Computed values

PET-OMat-S (machine-learned potential) gives the (001) orthorhombic In2Se surface (Cmcm) (6.0 Å film) a surface energy σ of 0.12 J/m^2.
rVV10 gives a two-dimensional structure of monoclinic ScHfTe4 (P2/m) (3 layers) a D(E) averaged from about 0.2 eV below to about 0.2 eV above EF of 0.383 states/eV per atom.
PET-OMat-S+D3(BJ) (machine-learned potential) gives a neutral Mg vacancy in MgSb4Te7 (P-3m1) (48-atom cell, from the pure elements) a formation energy E_f of 1.92 eV.
DFT-LDA predicts that B_C (next to 3 Hf and 3 Zr) in triclinic Hf2Zr2C3 (P-1) (1 in 12) (remark: doubtful: it includes the strain energy of another functional's geometry) has an energy of substitution of 1.21 eV.
DFT-LDA gives the (11-20) rhombohedral ZrTiC2 surface (R-3m) (9.5 Å film) a work function Φ of 3.69 eV.
r2SCAN+D4 gives As substituting for Se (site 1 of 2) in MgZn5Se4Te2 (P31m) (1 in 12) a calculated maximum gap around the Fermi energy of 1.934 eV and a calculated electronic gap between occupied and empty levels of 0.000 eV.
hybrid DFT (HSE06) predicts that double half-Heusler Ti2Ni2InSb has a calculated electronic band gap of 0.60 eV.
hybrid DFT (HSE06) predicts that As_Se in a sheet of CoSe (1 in 18) (remark: doubtful: the cells may differ in a second way, such as a distortion that only some of them made, so their differences needn't come from the stated change) has an energy of substitution of 0.28 eV.
r2SCAN+SOC predicts that the (010) orthorhombic Mg4La2PtCu surface (Amm2) (6.5 Å film) has a D(E) averaged from about 0.2 eV below to about 0.2 eV above EF of 0.630 states/eV per atom.
EAM (force field) gives tetragonal Fe4CoPd2Ni (P4mm) (remark: doubtful: it relaxed to a cell whose proportions differ from the given one's by over 8%; without LO-TO splitting) a maximum zone-center phonon frequency (no LO-TO splitting) of 295 cm^-1.
PET-OMat-S (machine-learned potential) gives the (010) surface of La3NPBi (P21/m) (4.3 Å film) a surface energy σ of 0.63 J/m^2.
hybrid DFT (HSE06) predicts that Cd substituting for Al (next to 10 Al and 3 Co) in Co2Al5 (P63/mmc) (1 in 20) has an energy of substitution of 1.34 eV.
PBEsol+D3(BJ) gives monoclinic Au2Zn2Al (P2/c) a D(E) averaged from about 0.4 eV below to about 0.4 eV above EF of 0.282 states/eV per atom.
vdW-DF3-opt1 gives tetragonal HfNi6Sb (P4/mmm) a D(E) averaged from about 0.4 eV below to about 0.4 eV above EF of 0.538 states/eV per atom.
DFT-LDA gives neutral V_Se (next to 1 Ga and 3 Zn) in rhombohedral CuZn2GaSe4 (R3m) (32-atom cell, from the pure elements) (remark: doubtful: it includes the strain energy of another functional's geometry) a formation energy E_f of 2.69 eV.
DFT-LDA predicts that monoclinic KGeF2Cl (P21/m) (remark: doubtful) has a CBM effective mass of 2.84 m0.
HISS predicts that a (10-10) film of YPt2Sn (about 12 Å thick, with Pd for the outermost Pt) has a calculated electronic band gap of 0.00 eV.
DFT (r2SCAN) gives Zn_Ga (next to 1 P and 3 Sb) in trigonal InGa3P3Sb (P3m1) (1 in 12) an a of 4.018 Å, a cell length c of 13.46 Å, an avg. dopant–NN distance (4 neighbors) of 2.491 Å and a volumetric strain based on volume per atom of -0.747 %.
DFT (PBEsol) gives the (10-10) hexagonal PdPtGe surface (P63mc) (10.6 Å film) a surface energy σ of 1.87 J/m^2.
DFT (r2SCAN) predicts that Sn_Al (site 2 of 2) in rhombohedral ScAl2GaO6 (R3) (1 in 8) has a calculated maximum gap around the Fermi energy of 3.205 eV and a calculated electronic gap between occupied and empty levels of 0.280 eV.
r2SCAN+SOC predicts that the (100) monoclinic Zr2Ti3Ge4 surface (P21/c) (13.0 Å film) has a D(E) averaged from about 0.2 eV below to about 0.2 eV above EF of 0.709 states/eV per atom.
HSE03 gives the (100) surface of Mn3B4 (Immm) (5.8 Å film) a D(E) averaged from about 0.2 eV below to about 0.2 eV above EF of 0.275 states/eV per atom, a DOS spin polarization near EF of -34.55 % and a highest spin magnetic moment among all atomic sites of 3.651 μ_B.
MVS gives the (100) tetragonal Nb2MoGa2 surface (P4/mbm) (6.7 Å film) a calculated electronic band gap of 0.00 eV.
hybrid DFT (HSE06) gives a (110) film of Mg2YAg (about 7 Å thick, with Cd for the outermost Mg) a D(E) averaged from about 0.2 eV below to about 0.2 eV above EF of 0.553 states/eV per atom.
PBEsol+DMFT predicts that monoclinic HfTiNiSi3 (Pm) has a maximum long-time d-shell magnetic moment in the paramagnetic phase of 0.172 μ_B, a max. d-shell μ_inst of 1.638 μ_B and a ratio of the quasiparticle effective mass to the band mass of 1.199.
MACE-MPA-0 (machine-learned potential) gives neutral V_Co (site 3 of 4) in trigonal Ta2NbMoCo8 (P3m1) (36-atom cell, from the pure elements) a formation energy E_f of 2.23 eV.
HSEsol gives orthorhombic Nb5Al (Cmmm) a calculated electronic band gap of 0.00 eV.
hybrid DFT (HSE06) predicts that a (100)-oriented film of TaGeSb (about 7 Å thick (on the ordered crystal's own axes), with Zr for the outermost Ta) has a work function Φ of 3.88 eV.
TASK gives a (11-20)-oriented film of RaO (about 12 Å thick, with Ba for the outermost Ra) a valence band maximum below the vacuum level of 1.55 eV.
hybrid DFT (HSE06) predicts that Ta_V in monoclinic NaZr2VF11 (C2/m) (1 in 4) has an a of 9.246 Å, a length of lattice vector b of 6.805 Å, a cell length c of 7.835 Å, an avg. dopant–NN distance (6 neighbors) of 2.165 Å and a volumetric strain based on volume per atom of 0.779 %.
HSE12s gives monoclinic Ba4Si3Ge9 (Cm) a D(E) averaged from about 0.4 eV below to about 0.4 eV above EF of 0.331 states/eV per atom.
optPBE-vdW gives the (100) tetragonal ZrPt2Si2 surface (P4/nmm) (7.8 Å film) (remark: doubtful: it includes the strain energy of another functional's geometry) a surface energy σ of 1.65 J/m^2.